amorphous In-Ga-Zn-O (In:Ga:Zn = 2:1:2), Zn atom (bonded to 4 O; 3.27 Å from the defect) at interstitial H (charge -1; as H on metal; nearest metals Zn at 1.6 Å, Zn at 1.7 Å, Ga at 2.8 Å, Zn at 3.3 Å and Ga at 3.3 Å) / DFT (r2SCAN) (remark: not checked against measurements; a learned potential made the glass; usually not the lowest form at this charge; without the cell's charged background, about 0.2 eV higher per unit of positive charge; with the core hole its sign may differ) / Zn 1s binding energy shift in the initial-state approximation, relative to the Zn mean in the pristine film -0.31 eV / initial-state Zn 1s core-level shift (CLS) from the same atom's binding energy in the pristine structure -0.09 eV
cubic platinum (Fm-3m, #225), free-standing (100) slab, 1.76 nm thick,, 9-layer slab / DFT (PBEsol) / relaxed interlayer spacing d_1,2 (layers numbered from the top) 1.903 Å / relaxed interlayer spacing d_2,3 (layers numbered from the top) 1.943 Å / relaxed interlayer spacing d_3,4 (layers numbered from the top) 1.956 Å
amorphous InGaZnO4 quenched at 270 K/ps, Zn atom (bonded to 4 O; 2.85 Å from the defect) at an O vacancy (charge 0; the missing O was bonded to 2 In and 1 Zn; nearest metals Zn at 1.7 Å, In at 1.9 Å, In at 2.4 Å, Zn at 2.9 Å and Zn at 3.1 Å) / DFT (r2SCAN) (remark: such values missed their lab check; a learned potential made the glass) / ⁶⁷Zn NQCC (C_Q) 27.6 MHz / η (EFG) 0.86
rocksalt MgO, coherently strained (111) film, biaxial ε∥ = -1%, R-3m symmetry, referred to pseudocubic axes with c ≥ b ≥ a / DFT (LDA) (remark: the same calculation in r2SCAN+rVV10 missed its lab check; r2SCAN+rVV10 missed a lab check of how strain shifts anatase's soft mode) / frequency of the soft mode polarized along a 429 1/cm / soft-mode wavenumber along b 429 1/cm / wavenumber of the soft transverse optical phonon polarised along c 429 1/cm / relative contribution of the soft mode to the lattice dielectric constant along a 0.67 / soft-mode fraction of the ionic dielectric constant along b 0.67 / fractional soft-mode contribution to ε_ion along c 0.67
α-cristobalite SiO2(101) terminated by 4.9 non-geminal single silanol groups per nm², reaction O-Sn(NMe2)3* + H2O → O-Sn(NMe2)2(OH)* + HNMe2 (co-reactant's ligand exchange; following O-H* + Sn(NMe2)4 → O-Sn(NMe2)3* + HNMe2; the grafted Sn is bonded to one O of the surface), surface cell area 1.63 nm² / r2SCAN+rVV10 / R(Sn-O) in the transition-state geometry, new bond 2.49 Å / R(H-O) in the transition-state geometry, new bond 1.53 Å / R(H-N) in the transition-state geometry, new bond 1.30 Å / R(O-H) in the transition-state geometry, shorter of the two bonds broken 1.02 Å / R(O-H) in the transition-state geometry, longer of the two bonds broken 1.18 Å / transition-state interatomic distance of the Sn–N bond broken in the reaction 2.12 Å
adlayer of dmbd on Ru(0001), 1.59 nm² cell, dmbd: 2,3-dimethylbutadiene / rev-vdW-DF2 (remark: a forced packing, past saturation; lies above a mixture of thinner and denser layers in rev-vdW-DF2) / WF at 3.1 per nm² 3.62 eV / average net Bader charge on each adsorbate at 3.1 nm^-2 -0.56 e
180° domain boundary on (21-30) in wurtzite Ga0.500Sc0.500N, IDB* wall with one kink per 2.5 unit cells, moving by kink propagation, one random alloy configuration with 216 sites / HSE06 on r2SCAN+rVV10 geometries (remark: not checked against measurements) / domain wall energy per unit area 185 mJ/m²
RuCl adsorbed on an aluminum-terminated RuAl(100) slab precovered with 5.6 iodine atoms per nm², 1.07 nm² surface supercell / rev-vdW-DF2 / shortest Ru-Al distance (adsorbate Ru, surface Al) 2.35 Å / minimum Ru(ads)-Ru(surf) bond distance 3.10 Å / shortest Cl-Al distance (adsorbate Cl, surface Al) 2.25 Å / Ru-Cl bond length of the adsorbed species 2.47 Å
MnP-type nickel monosilicide, diffusion of the Ru_Ni-V_Ni complex, path: the lowest for long-range travel along one line / DFT (r2SCAN) (remark: not checked against measurements) / diffusion barrier 2.96 eV
bare W(100), one impact of a neutral 25 eV He atom, incident along the normal, on a line that passes 1.19 Å from W at the top and 1.11 Å from W 1.5 Å below the top, slab at 0 K, depths below the host's highest atom, negative above it / r2SCAN molecular dynamics (remark: one trajectory, not a mean) / projectile nearest-neighbour distance after 0.4 fs 3.48 Å / projectile nearest-neighbour distance after 2.2 fs 2.88 Å / projectile nearest-neighbour distance after 4.1 fs 2.30 Å / projectile nearest-neighbour distance after 6 fs 1.78 Å / projectile nearest-neighbour distance after 8 fs 1.38 Å / projectile nearest-neighbour distance after 10.2 fs 1.37 Å
polar Pca2₁ phase of Hf0.5Zr0.5O2 with 6.25 cat.% Gd and compensating vacancies on 1.56% of O sites, epitaxial constraint: polar phase (001), biaxial strain +1%, orientation of lowest energy for this phase, 1 SQS, Hf15Zr15Gd2O63 / DFT (PBEsol) (remark: not checked against measurements) / minimum pseudocubic lattice parameter 5.028 Å / intermediate pseudo-cubic cell parameter 5.103 Å / longest edge of the pseudocubic cell 5.312 Å
non-crystalline In-Zn oxide of metal composition In:Zn = 1:2, In atom (neighbours O at 2.06, 2.13, 2.14, 2.19 and 2.20 Å; nearest metal Zn at 2.92 Å; 3.22 Å from the defect) at an O vacancy (charge +1; the missing O was bonded to 1 In and 3 Zn; nearest metals Zn at 1.7 Å, In at 1.8 Å, Zn at 2.2 Å, Zn at 2.7 Å and In at 3.2 Å) / LAK on r2SCAN geometries (remark: a learned potential made the glass; it may ionize in a larger cell; this form is never the stable one in HSE06) / s contribution to the local spin moment in the PAW sphere 0.005 electrons / p-orbital spin population in the atom's PAW sphere 0.003 electrons / spin-up minus spin-down d occupation in the atom's PAW sphere 0.000 electrons